{"formula": "Cl-for-O substitution in amorphous In-Zn oxide with 1 In to every 1 Zn", "case": "site-averaged", "xc": "r²SCAN", "remark": "a learned potential made the glass; not checked against measurements; the sites that gave a value needn't be typical; some of the neutral vacancies are shallow in r2SCAN, and may ionise in a larger cell", "Fermi level, counted upwards from the conduction band minimum, at which the ion takes two electrons and parts into a neutral O vacancy and a distant ion (charge +1) [eV]": 0.87}
{"formula": "amorphous In-Zn mixed oxide with a molar In-to-Zn ratio of 2:1", "case": "O atom (bonded to 4 In at 2.07 to 2.40 Å), defect-free quenched configuration #5", "xc": "r2SCAN with semicore states", "remark": "such values missed their lab check; a learned potential made the glass", "¹⁷O C_Q [MHz]": -3.57}
{"formula": "Ca+Nb co-substituted rocksalt GaN (cation-site fractions: 25% Ca, 12.5% Nb)", "case": "0 GPa, Ga30Ca12Nb6N48 quasirandom supercell, single configuration", "xc": "r2SCAN+rVV10", "remark": "not checked against measurements", "lattice constant a [Å]": 4.522}
{"formula": "reaction Ru(hfac)2(CO)2* → Ru(CF3C(O)CC(CF3)O)(hfac)(CO)2* + H* on Ru(0001) precovered with 3.8 CO per nm²", "case": "1.59 nm² cell, hfac: hexafluoroacetylacetonate", "xc": "harmonic transition-state theory on RPBE//rev-vdW-DF2", "remark": "the barrier may be too high, as the path starts above the reactants' lowest state; any barrier to entering the layer is left out; may be too fast, as any rise to the separated fragments isn't counted", "log10(reaction probability per collision from the gas) at 300 °C, site blocking by the layer ignored": -41.7}
{"formula": "TiRu", "sg": "Pm-3m, cubic", "case": "Fe atom occupying a Ti lattice site, element-rich limits at μi = μi(pure element) or where a vacancy formation energy reaches zero, other compounds neglected", "xc": "r²SCAN", "remark": "not checked against measurements", "solution energy of Fe under Ru-rich conditions, relative to bulk Fe [eV]": 0.04, "solution energy of Fe under Ti-rich conditions, relative to bulk Fe [eV]": 1.74}
{"formula": "wurtzite beryllia", "sg": "P63mc, hexagonal", "case": "H interstitial defect adjacent to a B atom occupying a Be lattice site, charge-state-specific ground-state geometry", "xc": "HSE06", "remark": "not checked against measurements", "relaxation volume in charge state -2 with the Fermi level at the valence band maximum [Å3]": 15.9, "relaxation volume in charge state -2 with the Fermi level at the conduction band minimum [Å3]": -0.1, "strain derivative of the defect formation energy, dE_f/dε, for biaxial tension in the (001) plane, q = -2, EF at the VBM [meV/%]": -539, "rate of change of the formation energy with uniaxial-stress tensile strain along [100], q = -2, Fermi energy at the valence band edge, lowest value over orientations [meV/%]": -255, "max. dE_f/dε over orientations (uniaxial stress ∥ [100], tensile ε > 0, q = -2, EF = E_VBM) [meV/%]": -145}
{"formula": "amorphous In-Ga mixed oxide with a molar In-to-Ga ratio of 3:1", "case": "O atom (bonded to 2 In and 1 Ga; 2.39 Å from the defect) at interstitial H (charge -1; as H on metal; nearest metals In at 1.8 Å, Ga at 2.1 Å, In at 2.7 Å, In at 2.9 Å and In at 3.3 Å)", "xc": "r²SCAN", "remark": "such values missed their lab check; a learned potential made the glass; usually not the lowest form at this charge", "¹⁷O C_Q [MHz]": 3.67, "EFG asymmetry parameter η": 0.69}
{"formula": "pristine Rh(111) slab", "case": "band of the C-H stretch of CH bonded to two C and Ru (5 modes per cell) at the reacting site after the step RuCp2 → Ru(C5H5)* + C5H5*, simulation cell of 1.0 nm²", "xc": "rev-vdW-DF2", "remark": "such values missed their lab check in r2SCAN+rVV10; the product may have lower forms", "intensity-weighted centroid of the harmonic frequencies [cm^-1]": 3152}
{"formula": "amorphous In-Ga-Zn oxide (In:Ga:Zn = 1:1:4)", "case": "O atom (neighbours Ga at 1.93 Å (which has 5 O), Zn at 2.02 Å (5 O), Ga at 2.05 Å (5 O), In at 2.20 Å (5 O); 2.44 Å from the defect) at interstitial H (charge -1; as H on metal; nearest metals Zn at 1.8 Å, Ga at 1.8 Å, Zn at 2.2 Å, Zn at 2.5 Å and Zn at 2.7 Å)", "xc": "HSE06 ΔSCF on r2SCAN geometries", "remark": "not checked against measurements; a learned potential made the glass; usually not the lowest form at this charge; without the cell's charged background, about 0.2 eV higher per unit of positive charge", "ΔBE(O 1s) relative to the O mean in the defect-free film [eV]": -0.48}
{"formula": "diffusion of Re along the Rh(111)–α-Al2O3(0001) coincidence boundary, Al2O3 being Al-terminated", "case": "3:1 coincidence cell, rotation angle 30°, Al2O3 strained by -2.2% and -2.2%", "xc": "r²SCAN", "remark": "this method missed its lab check; an idealized interface; the cell's two interfaces act on each other across the thin layer", "substitutional Re energy relative to the most stable Re site there [eV]": 0.00, "energy of substitutional Re paired with an Rh-site vacancy, relative to the lowest-energy Re state there [eV]": 0.63}
{"formula": "the gas-phase dissociation PtCp2 → PtCp + Cp", "xc": "r2SCAN-D4//ωB97X-D3(BJ)", "remark": "not checked against measurements", "bond strength (BDE, 0 K) [eV]": 3.26}
{"formula": "zinc-blende GaAs", "sg": "F-43m", "case": "vanadium (V, which isn't a vacancy) on Ga's site, in its lowest form at each charge", "xc": "r²SCAN", "principal value of the isotropic elastic dipole tensor, P, for q = 0 (positive = expansive) [eV]": 0.8}